We ran r2SCAN+rVV10 on NiC2N2H4S4 (P2_1/c, no. 14) and found that its shortest N–H distance is 1.01 Å, its shortest C–N distance is 1.31 Å, its shortest C–S distance is 1.71 Å and its shortest Ni–S distance is 2.19 Å.
When Y2Au6Ga (P-3m1, no. 164) is calculated with DFT (r2SCAN), the shortest Au–Ga distance is 2.57 Å and the shortest Y–Au distance is 3.06 Å.